Calculated properties

We ran HSE06 hybrid DFT on Al2Sn2S5 (Pna21, No. 33) and found that its calculated band gap is 2.40 eV. When Ba3In2WO9 (P-3m1, No. 164) is calculated with HSE06 hybrid DFT, the calculated band gap is 3.87 eV. We ran HSE06 hybrid DFT on LiGaCl4 (I-4) and found that its calculated band gap is 6.18 eV. When Ra2CmF8 (C2/m, No. 12) is calculated with HSE06 hybrid DFT, the calculated band gap is 2.03 eV. We ran HSE06 hybrid DFT on C14H15NO (P-1, No. 2) and found that its calculated band gap is 4.66 eV. We ran HSE06 hybrid DFT on Sr8V6O19 (C2, No. 5) and found that its calculated band gap is 1.27 eV. When K2IBr (Pmmn) is calculated with HSE06 hybrid DFT, the calculated band gap is 4.97 eV. We ran HSE06 hybrid DFT on BaMn2(PO4)2 (C2, No. 5) and found that its calculated band gap is 4.59 eV. We ran HSE06 hybrid DFT on RbBaPS4 (Pnma, No. 62) and found that its calculated band gap is 3.26 eV. We ran GW (G0W0@r2SCAN) on Ti3Sn2O10 (Cmm2) and found that its calculated band gap is 3.57 eV. When RaCeMn2O5 (P4/mmm, No. 123) is calculated with HSE06 hybrid DFT, the calculated band gap is 0.00 eV. We ran HSE06 hybrid DFT on Tm3B5O12 (Pmna, No. 53) (remark: 4f levels left out) and found that its calculated band gap is 7.17 eV. When Tl2PbCuCl6 (I4mm) is calculated with r2SCAN+rVV10, the calculated band gap is 0.00 eV. When Tl2CaPaS4 (P2/m, No. 10) is calculated with r2SCAN+rVV10, the calculated band gap is 0.00 eV. We ran HSE06 hybrid DFT on MgCo2Ge2 (I4/mmm, No. 139) and found that its calculated band gap is 0.00 eV. When La2RhSn3 (Cm) is calculated with r2SCAN meta-GGA, the calculated band gap is 0.00 eV. When HfTi4Ta (C2/m, No. 12) is calculated with r2SCAN meta-GGA, the calculated band gap is 0.00 eV. We ran HSE06 hybrid DFT on Cu3TiF8 (C222, No. 21) and found that its calculated band gap is 0.00 eV. When BaAgTaS4 (P21/m, No. 11) is calculated with HSE06 hybrid DFT, the calculated band gap is 2.95 eV. When C24H26N8 (P-1, No. 2) is calculated with HSE06 hybrid DFT, the calculated band gap is 3.73 eV. We ran r2SCAN+rVV10 on CsNaReS4 (P21/m) and found that its calculated band gap is 0.00 eV. When C14H13NOS (P21) is calculated with HSE06 hybrid DFT, the calculated band gap is 3.98 eV. When PbY6O12 (P-1, No. 2) is calculated with HSE06 hybrid DFT, the calculated band gap is 1.71 eV. When Fr2KAmF6 (Fm-3m) is calculated with HSE06 hybrid DFT, the calculated band gap is 3.69 eV. We ran r2SCAN meta-GGA on Mg2ZrPd9 (P4/mmm, No. 123) and found that its calculated band gap is 0.00 eV. We ran HSE06 hybrid DFT on KAgLaCl5 (C2/c, No. 15) and found that its calculated band gap is 5.04 eV. We ran HSE06 hybrid DFT on Fe7Ti3O15 (Cc, No. 9) and found that its calculated band gap is 1.33 eV. When TlPuTiCl6 (C2/c, No. 15) is calculated with HSE06 hybrid DFT, the calculated band gap is 1.66 eV. When K2Np3VO12 (C2/m, No. 12) is calculated with HSE06 hybrid DFT, the calculated band gap is 2.67 eV. We ran HSE06 hybrid DFT on C10H6Cl6N2Zn (P-4b2, No. 117) and found that its calculated band gap is 4.34 eV. When Na8As2Po (Immm, No. 71) is calculated with HSE06 hybrid DFT, the calculated band gap is 0.69 eV. We ran r2SCAN meta-GGA on Ti3CSbN (P-3m1, No. 164) and found that its calculated band gap is 0.00 eV.